Computed values

* Fe2Ga2S5 (P-3m1): HSE06 computed Eg^dir 2.11 eV
* triclinic Nb₂Se₉ (P1̄): r2SCAN+rVV10 density ρ 5.21 g/cc, E_hull (compound itself excluded from the hull) -6 meV/atom, cohesive energy of the solid 4.03 eV atom⁻¹
* tetragonal PaON (P4/nmm): r2SCAN+rVV10 net spin moment 0.00 Bohr magnetons per atom
* tetragonal Pt₂Zn₂SnSb (P4̄m2): r2SCAN+rVV10 volume 19.4 A^3/atom
* orthorhombic titanium(IV) oxide (Pmmn): r2SCAN, of the electrons alone, at long wavelengths birefringence δ 0.723, optical refractive index 2.332; vs experiment: TiO2 (anatase, I41/amd): refractive index 2.55 (in air); TiO2 (phase not stated): size of the birefringence 0.287 (single crystal)
* orthorhombic Sn₃GeTeS₃ (Pmn2₁): r2SCAN E_form -0.36 eV atom⁻¹
* K2SnAs2 (Ibam): r2SCAN+rVV10 volume 33.1 A^3/atom
* cubic NaRe₂O₆ (Fm3̄m): isotropic Eliashberg theory in r2SCAN isotropic Eliashberg Tc (r2SCAN) 0.0 K
* orthorhombic LaNi₂Rh₂Si (Cmmm): r2SCAN density ρ 8.83 g/cc, E_hull (compound itself excluded from the hull) 19 meV/atom, cohesive energy of the solid 5.49 eV atom⁻¹, Fermi-level density of states 0.57 per eV per atom
* monoclinic GeF₃ (P2₁/c): r2SCAN incompressibility 22 GPa
* tetragonal BaRhPdAs₂ (I4̄m2): PBEsol net spin moment 0.00 Bohr magnetons per atom
* tetragonal Hg₂CdZnSe₄ (I4̄): r2SCAN+rVV10 density ρ 6.88 g/cc, E_hull (compound itself excluded from the hull) 19 meV/atom, cohesive energy of the solid 2.41 eV atom⁻¹
* orthorhombic MgBeCl₄ (Cmcm): HSE06 E_form -1.71 eV atom⁻¹
* monoclinic YInGe₂O₇ (C2): HSE06 net spin moment 0.00 Bohr magnetons per atom
* Zn3F7 (Cmmm): r2SCAN+rVV10 width of the transparency window above the lowest plasmon 7.15 eV, spectral bandwidth of optical hyperbolicity 0.82 eV, C* (CIE L*C*h) 27, L* value 52, CIELAB red–green component -9, colour coordinate b* 25
* Ba3Hf3GeS10 (P-1): r2SCAN+rVV10 net spin moment 0.00 Bohr magnetons per atom
* SrGa2I4 (C2/m): r2SCAN+rVV10 density ρ 4.62 g/cc, E_hull (compound itself excluded from the hull) 75 meV/atom, cohesive energy of the solid 2.96 eV atom⁻¹
* Li2US3 (C2/m): r2SCAN density ρ 4.79 g/cc, E_hull (compound itself excluded from the hull) -25 meV/atom, cohesive energy of the solid 4.61 eV atom⁻¹, Fermi-level density of states 0.17 per eV per atom
* orthorhombic cesium metazirconate (Cmcm): r2SCAN volume 21.8 A^3/atom
* KZnHF2 (P4/mmm): the Bethe-Salpeter equation (on r2SCAN's bands) S1 exciton binding energy (BSE) 0.659 eV, energy of the first bright exciton relative to the lowest singlet exciton 0.000 meV, total oscillator strength f_tot of the first bright exciton 2.78 per nm³, lowest bright exciton oscillator strength for optimally polarised light 8.3 per nm³, energy of the lowest singlet exciton relative to the lowest triplet 399.2 meV
* monoclinic PbSnOF₂ (C2/m): r2SCAN+rVV10 density ρ 6.76 g/cc, E_hull (compound itself excluded from the hull) 99 meV/atom, cohesive energy of the solid 4.28 eV atom⁻¹
* tetragonal LiAl₂ (I4₁/amd): r2SCAN volume 16.1 A^3/atom
* Sr3InN (Pm-3m): r2SCAN volume 29.5 A^3/atom
* NaCl-type thallous bromide: G0W0 with spin-orbit coupling computed band gap 3.22 eV; vs experiment: TlBr (CsCl type, Pm-3m): band gap 2.7 eV (approximate)